Simulation summary

gallium(III) phosphide (GaP), (110) surface slab, about 8 Å thick, with antimony in place of the outermost phosphorus | SCAN | ionization potential (IP) 4.15 eV
wolframite-type magnesium tungsten oxide(001) surface in P2/c, No. 13, d_slab = 7.5 Å | PBEsol | electron affinity 4.00 eV
CsY2CAs in P4mm, Si substituting for C, 1 in 6 | PBEsol | lattice parameter along the a axis 4.816 angstrom | unit cell dimension c 7.573 angstrom | mean dopant–neighbour distance over the 4 closest atoms 2.817 angstrom | change in average atomic volume 4.533 %
rock salt tantalum monocarbide in Fm-3m, No. 225, neutral H interstitial (H_i), supercell size: 32 atoms | r2SCAN | DOS within ~0.4 eV of E_F 0.276 states/eV per atom